Computed values

DFT (PBEsol) run on MgRuIrGe (space group #216), (110)-oriented surface, 4.3-Å-thick slab finished: surface energy = 1.7 J/m2